Computed values

* Ba2SrS3 (10-10) (space group P-3m1), 7.6 Å film: DFT-LDA electron affinity 3.0 eV
* Sr2Ag2In (100) (space group C2/c), 10.3 Å film: rev-vdW-DF2 work function 2.6 eV
* Pb2CdS3 (space group Imm2): r2SCAN+rVV10 mean electron mass 0.24 m_e
* ZrNbB2 (space group C2), Ga replacing B (9-fold site), 1 in 14: HSE06 hybrid DFT density of states within about 0.4 eV of the Fermi level 0.296 states/eV per atom
* MgHg2Zn2Se5 (100) (space group I-4m2), 8.3 Å film: HSE06 hybrid DFT calculated band gap 2.0 eV
* CdZn4S2Se3 (space group R3m): Stillinger-Weber (force field) shear modulus (Hill average) 33.74 GPa, Young's modulus (Hill average) 87.33 GPa, elastic constant C11 114.2 GPa, elastic constant C12 46.59 GPa, elastic constant C13 46.50 GPa, elastic constant C33 129.5 GPa
* TiMoC2 (space group R-3m): DFT-LDA density of states within about 0.2 eV of the Fermi level 0.338 states/eV per atom, mean Fermi velocity 5.199 10⁵ m/s
* CuAl4 (10-11) (space group R-3m), 12.1 Å film: DFT-LDA density of states within about 0.2 eV of the Fermi level 0.351 states/eV per atom
* In8P7As (space group Amm2), neutral As-on-In antisite defect (site 1 of 6), 32-atom cell: HSE06 hybrid DFT calculated widest gap near the Fermi level 0.397 eV, calculated gap between filled and empty levels 0.397 eV
* BaNi3 (10-10) (space group R-3m), 11.7 Å film: DFT (PBEsol) work function 3.3 eV
* Ti5CN4 (110) (space group I4/mmm), 8.4 Å film: DFT (PBEsol) density of states within about 0.2 eV of the Fermi level 0.393 states/eV per atom
* Cd3Se2Te (space group Fdd2), S replacing Se (site 2 of 3), 1 in 8: r2SCANh calculated widest gap near the Fermi level 1.571 eV, calculated gap between filled and empty levels 1.571 eV
* FeCoSn4 (100) (space group I422), 12.6 Å film: DFT (PBEsol) surface energy 1.1 J/m2
* FeRu3P4 (space group C2): DFT (PBEsol) bulk modulus 221 GPa
* MoCo3Al2 (space group P4/mmm), (110) surface, 7.7 Å film: EAM (force field) surface energy 1.7 J/m2
* CoPd4Ni3 (space group P3m1), (11-20) surface, 5.3 Å film: HSE06 hybrid DFT density of states within about 0.2 eV of the Fermi level 0.276 states/eV per atom, spin polarisation near the Fermi level -33.05 %, largest spin moment on one atom 2.334 μB